First-principles data

According to RPBE on r2SCAN geometries, vacancy-mediated W diffusion in Ti2AlC (space group #194) (starting from W_Al + V_Al, lowest-energy pair with W moved to the Ti site) (remark: not checked against measurements; the host rearranges differently round the pair and the lone vacancy) has an impurity–vacancy binding energy (positive if attractive) of 0.58 eV.
According to PBEsol on r2SCAN geometries, vacancy-mediated Si diffusion in Ni2Al3 (space group #164) (on the Ni sublattice, in a pair with one Ni vacancy) (remark: not checked against measurements) has an impurity–vacancy binding energy (positive if attractive) of 0.22 eV.
At the RPBE on r2SCAN geometries level, vacancy-mediated Ag diffusion in molybdenum phosphide (space group #187) (on the Mo sublattice, in a pair with one Mo vacancy) (remark: not checked against measurements; a structure wasn't relaxed in its final electronic state) shows an impurity–vacancy binding energy (positive if attractive) of 0.26 eV.